Computed values

At the r2SCAN+D3(BJ) level, ordered Si₀.₅Ge₀.₅SSe in P2₁ shows a CBM effective mass of 0.90 m_e.